rhombohedral ordered Hg₀.₂Zn₀.₈Te in #160 / r2SCAN+rVV10 / total magnetic moment per atom: 0.0 μ_B/atom
monoclinic Li₂GeO₃ in #12 / r2SCANh / total magnetic moment per atom: 0.0 μ_B/atom
monoclinic LaTa₃W₂MoS₁₂ in #11 / r2SCAN+rVV10 / total magnetic moment per atom: 0.0 μ_B/atom
tetragonal Na₂Th₂Ir₅Si₅ in #129 / r²SCAN / total magnetic moment per atom: 0.0 μ_B/atom
trigonal Sc₅Zr₅N₄ in #164 / GGA-PBEsol / total magnetic moment per atom: 0.0 μ_B/atom
Ca2ZnH6 in P42/mnm / HSEsol / total magnetic moment per atom: 0.0 μ_B/atom
Hf2TaOs in Fm-3m / r²SCAN / total magnetic moment per atom: 0.0 μ_B/atom
monoclinic YCuP₂S₆ in #4 / r²SCAN / total magnetic moment per atom: 0.0 μ_B/atom